At the HSE level, MgCa2SiTe (P4/nmm) shows a formation energy from the elements of -0.97 eV/atom.
According to r²SCAN+rVV10, CsW2(NO2)F14 (P-1) has a formation energy from the elements of -2.51 eV/atom.
According to GGA-PBEsol, VW3 (Fm-3m) has a formation energy from the elements of -0.09 eV/atom.
At the r²SCAN level, TiZnGe (P4/nmm) shows a formation energy from the elements of -0.37 eV/atom.
According to r²SCAN, Zn3Co (I4/mmm) has a formation energy from the elements of -0.03 eV/atom.
At the r²SCAN+rVV10 level, SnNaN (R3m) shows a formation energy from the elements of -0.21 eV/atom.
At the r²SCAN level, Ni12LiO13 (R-3) shows a formation energy from the elements of -1.22 eV/atom.
According to r²SCAN+rVV10, SnZn2Cs4GeTe8 (F222) has a formation energy from the elements of -0.78 eV/atom.